Calculated properties

formula; space group; system; theory; volume [Å³ per atom]
mercury zinc telluride Hg3Zn4Te7; No. 160; R3m ordering, 43% unlike pairs; DFT-PBEsol; 31